CoV5O12 in P1; r2SCAN+U; net spin moment 0.33 μ_B/atom
Ba2Sr3Zn2 in Cmmm; r2SCAN meta-GGA; spectral reflectance R(λ) at 450 nm 45 %; spectral reflectance R(λ) at 550 nm 56 %; spectral reflectance R(λ) at 633 nm 61 %; spectral reflectance R(λ) at 650 nm 63 %
triclinic Cs₂KV₃F₁₂ in P1̄; r2SCAN+U; band-gap shift per unit pressure -40.8 meV/GPa; calculated bandgap volume deformation potential α_V 1.21 eV; calculated dE_g^dir/d ln V 1.20 eV; d ln μ/d ln V of the magnetic moment μ 0.01; K 29.7 GPa
Zn2MnSbO6 in P1; r2SCAN+U; ΔH_f -1.76 eV/atom
orthorhombic ordered RbAuTe₀.₅Se₀.₅ in Amm2; r2SCAN+rVV10; mean atomic volume 34.0 Å³/atom
tetragonal FeNiAu₂ in P4mm; r2SCAN meta-GGA; Fermi-level DOS projected onto Fe 3d orbitals (per eV per Fe atom) 0.53; Fermi-level DOS projected onto Ni 3d orbitals (per eV per Ni atom) 0.45; Fermi-level DOS projected onto Au 5d orbitals (per eV per Au atom) 0.090
La2RhIrAs2O2 in P-4m2; r2SCAN meta-GGA; number of 5d electrons per iridium atom in filled states 7.8; barycentre of the filled part of the Ir 5d band referenced to the Fermi energy -3.78 eV; number of 4s electrons per arsenic atom in filled states 1.6; barycentre of the filled part of the As 4s band referenced to the Fermi energy -12.40 eV; number of 4p electrons per arsenic atom in filled states 3.5; barycentre of the filled part of the As 4p band referenced to the Fermi energy -4.70 eV
Ti2MoSn in P4/mmm; r2SCAN meta-GGA; ΔH_f -0.31 eV/atom
orthorhombic AgCrGeSe₃ in Cmcm; r2SCAN meta-GGA; distance between the nearest silver and selenium atoms 2.53 Å; distance between the nearest chromium and selenium atoms 2.53 Å; distance between the nearest germanium and selenium atoms 2.55 Å
orthorhombic ScCoIr₂B₂ in Cmmm; r2SCAN meta-GGA; volume-normalised absorption cross-section of a small spherical particle in water over 400–700 nm 12 μm²/μm³; volume-normalised absorption cross-section of a small spherical particle in water over 700–1350 nm 4.2 μm²/μm³
monoclinic La₂Mg₆Ag in C2/m; r2SCAN meta-GGA; absorptive part of the interband relative permittivity at 0.5 eV 68; absorptive part of the interband relative permittivity at 0.75 eV 55; absorptive part of the interband relative permittivity at 1 eV 37; absorptive part of the interband relative permittivity at 1.25 eV 31; absorptive part of the interband relative permittivity at 1.5 eV 27; absorptive part of the interband relative permittivity at 2 eV 18
trigonal Tl₃Fe₂Cl₉ in P3̄m1; r2SCAN+U+rVV10; separation of the two highest valence bands in the VBM spin channel 0.05 eV